Calculated properties

| compound | space group | case | method | remark | result |
|---|---|---|---|---|---|
| C26H10N4Se4 | P-1 | on the lattice of C26H10N4S4 | r2SCAN+rVV10 | - | computed direct gap E_g,dir 0.400 eV |
| lead cadmium tin telluride (Pb5CdSn2Te8) | Cm | - | PET-OMat-S (machine-learned potential) | - | minimum optical phonon frequency ω_min at the Γ point (imaginary modes negative) 10.83 cm-1 |
| Cs2NiTeO6 | P-3m1 | - | SG4 | - | mean atomic volume 18.4 A^3/atom |
| yttrium copper silver selenide (Y2CuAgSe4) | Pm | - | PBE0-1/3 | - | computed direct gap E_g,dir 3.673 eV |
| cobalt sulfide (Co2S) | Cmcm | at 2 GPa | r2SCAN+D3(BJ) | - | mean atomic volume 13.1 A^3/atom |
| Ru-Al compound Ru2Al3 | I4/mmm | -0.75% uniaxial strain along [100] | rSCAN | - | computed energy gap 0.00 eV |
| CuFeBr2I2 | P1 | +2% biaxial strain in the (010) plane | r2SCAN | - | net spin moment 0.00 μB per atom |
| cobalt vanadium germanide (Co4VGe) | Pmc21 | - | r2SCAN | doubtful | near-Fermi-level density of states (DOS, window half-width ≈ 0.4 eV) 0.670 states/eV per atom; spin polarization P close to the Fermi level -28.75 % |
| Ag2GeS2Te | Cmc21 | - | TPSSh | - | computed energy gap 1.26 eV |
| Ag2CuNTe4 | P-42c | - | HSEsol | doubtful: it includes the strain energy of another functional's geometry | energy per atom referenced to the I-4 atomic arrangement 7.423 meV atom⁻¹ |
| Zn2VSe4 | I-4 | - | r2SCAN | - | near-Fermi-level density of states (DOS, window half-width ≈ 0.2 eV) 0.323 states/eV per atom; spin polarization P close to the Fermi level 100 %; max. atomic spin moment m_s 1.249 Bohr magnetons |
| calcium tungsten manganese phosphide (CaWMnP2) | I-4m2 | - | HSE06 | doubtful: it includes the strain energy of another functional's geometry | heat of formation -0.49 eV atom⁻¹ |